DFT results

We ran PBEsol+D3 on Ge2H6O2Te in Cmcm and found that its calculated Eg^dir is 2.299 eV.